Formula & Space group & System & Method & Remark & Result \\
\hline
Zr3Al & Pm-3m & - & PBEsol & - & density of states within about 0.2 eV of the Fermi level 0.727 states/eV per atom \\
ordered SnS1.25Se0.75 & Cm, no. 8 & +1.6% uniaxial deformation along [100] & MACE-MPA-0 (machine-learned potential) & - & energy relative to the unstrained cell 1.119 meV/atom; uniaxial stress, positive in tension 0.897 GPa \\
CaO6SrTi2 & P4mm, no. 99 & under biaxial strain of +1.2% in the (001) plane & r²SCAN & doubtful & hole mass (harmonic mean over directions) 1.200 m_e; energy relative to the unstrained cell 3.300 meV/atom; mean in-plane stress, positive in tension 4.301 GPa \\
BiScSe2Te & - & sheet & PBE & doubtful & ionization potential 5.37 eV \\